We ran DFT (PBEsol) on IrCr₂PO₈ (Cmmm, #65) and found that its heat of formation is -1.74 eV/atom. When MgScBi (P4/nmm, #129) is calculated with r2SCAN meta-GGA, the heat of formation is -0.47 eV/atom. When Hf4RuRh (P4/mmm) is calculated with MS-B86bl, the heat of formation is -0.57 eV/atom. When Cs2MnCl4 (I4/mmm) is calculated with HSE06 hybrid DFT (remark: not the ground state), the heat of formation is -1.94 eV/atom. Experimentally, Cs2MnCl4 (phase not stated) has a formation enthalpy of -333.8 kcal/mol (298 K, solution calorimetry). When ordered Y₂Sn₀.₅Si₀.₅S (I4̄m2, #119) is calculated with r2SCAN meta-GGA, the heat of formation is -1.58 eV/atom. When Na2ScTiSe4 (P2/m) is calculated with DFT (PBEsol), the heat of formation is -1.37 eV/atom. We ran HSE06 hybrid DFT on PbZnTe₂ (P4/mmm, #123) (remark: doubtful: it includes the strain energy of another functional's geometry) and found that its heat of formation is 0.00 eV/atom. When ScWO₄ (I4₁/a, #88) is calculated with r2SCAN meta-GGA, the heat of formation is -2.79 eV/atom. We ran r2SCAN+rVV10 on TaMo₃Te₈ (Imm2, #44) and found that its heat of formation is -0.32 eV/atom. We ran DFT (PBEsol) on BaAg₂PbSi (I4mm, #107) and found that its heat of formation is -0.26 eV/atom. When Hf2NbSn (Cmcm) is calculated with HSE06 hybrid DFT, the heat of formation is -0.31 eV/atom. When LaAu₂O₄ (I4₁/a, #88) is calculated with GAM (remark: doubtful: it includes the strain energy of another functional's geometry), the heat of formation is -1.02 eV/atom.